With r2SCAN, we obtain for a Ga atom (bonded to 5 O; to 4 O without the defect; 2.39 Å from the defect) at interstitial H (charge +1; as a hydroxyl; nearest metals Ga at 2.4 Å, Ga at 2.4 Å, Ga at 2.6 Å, Zn at 2.7 Å and Zn at 3.1 Å) in amorphous Ga-Zn oxide (Ga:Zn = 5:1) (remark: not checked against measurements; a learned potential made the glass; without the cell's charged background, about 0.2 eV higher per unit of positive charge; with the core hole its sign may differ) an initial-state Ga 1s binding energy relative to the average for gallium in the defect-free film of 0.03 eV and an initial-state Ga 1s core-level shift (CLS) from the same atom's binding energy in the pristine structure of 0.16 eV. Calculations on the aqueous cleavage of the Si-C bond of Si(OH)-CH2 at a corner of the cage Si4(CH2)6, whose other corners bear H (a cluster model of SiC) by acid hydrolysis with H3O⁺ (3 added explicit waters, c(etchant) = 1 mol/L, direct no-adduct path instead of the lowest path located) with r2SCAN-D4/SMD//B3LYP-D4 (remark: this method missed its lab check; probably too high, as the hydronium must stay beside the bond) yield a ΔG‡ at 25 °C (maximum rise in G from the reactants or any prior minimum) of 156.1 kJ mol⁻¹.